Calculated properties

rev-vdW-DF2 predicts that a sheet of W2SeTe3 (C2/m) (2 layers) (remark: doubtful) has a conduction-band effective mass of 0.51 mₑ. MS2 gives a 2D slab of 2H-WTe2 (3-layer) a conduction-band effective mass of 0.44 mₑ. r2SCAN+D3(BJ) predicts that a 2D slab of 2H-SnS2 (#164) (1-layer) has a conduction-band effective mass of 0.38 mₑ. LDA gives Sn5S9Se (Cm) a conduction-band effective mass of 0.36 mₑ. PBE gives AlLiO2 (#92) a conduction-band effective mass of 0.48 mₑ. r2SCAN+D3(BJ) gives Na7LiSe4 (P-43m) a conduction-band effective mass of 0.27 mₑ. LDA predicts that PtHfS2Se2 (#6) has a conduction-band effective mass of 0.39 mₑ. PBEsol gives TiSi3O8 (Immm) a conduction-band effective mass of 1.46 mₑ. PBE gives Ta2NaKO6 (#146) a conduction-band effective mass of 2.93 mₑ. PBEsol gives SnCd2Li4GeS8 (#6) a conduction-band effective mass of 0.26 mₑ. LDA gives a sheet of Ga2Te2ClI (P2/m) (4 layers) (remark: doubtful) a conduction-band effective mass of 0.30 mₑ. PBEsol predicts that CdZnC2O6 (#148) has a conduction-band effective mass of 0.71 mₑ. rev-vdW-DF2 predicts that a 2D slab of BiSn2Sb3Te8 (#6) (1-layer) has a conduction-band effective mass of 0.10 mₑ. r2SCAN predicts that SnGeSi2O8 (#6) has a conduction-band effective mass of 0.36 mₑ. r2SCAN gives PbSn2Mg3S3Se3 (#8) (remark: doubtful) a conduction-band effective mass of 0.31 mₑ. PBEsol predicts that GeHfSn2Si2N8 (Pm) has a conduction-band effective mass of 0.27 mₑ. WC predicts that La2YAl3O9 (P-3m1) has a conduction-band effective mass of 0.51 mₑ. PBEsol gives InAlGa2O6 (R3) a conduction-band effective mass of 0.24 mₑ. LDA gives a sheet of Sn2PtSSe5 (Cm) (2 layers) (remark: doubtful) a conduction-band effective mass of 0.62 mₑ. PBE+D3(BJ) gives Ga12Te9SeS2 (P31m) (remark: doubtful) a conduction-band effective mass of 0.15 mₑ. PBE predicts that Al4InSb5 (#44) has a conduction-band effective mass of 0.06 mₑ. PBE predicts that GaCuAsCl (#9) (remark: doubtful: the gap is so narrow that the bands may be inverted) has a conduction-band effective mass of 0.16 mₑ. PBE predicts that PbSnMg4O8 (#216) has a conduction-band effective mass of 0.17 mₑ. PBE predicts that Ge2Sn3SiN8 (#8) has a conduction-band effective mass of 0.13 mₑ.